orthorhombic Ba₂ScAlTe₅ (space group Cmc2₁) | r²SCAN+rVV10 | energy above hull: 7 meV/atom | cohesive energy: 4.29 eV/atom | density: 5.29 g/cm³ | formation energy with spin-orbit coupling: -1.514 eV/atom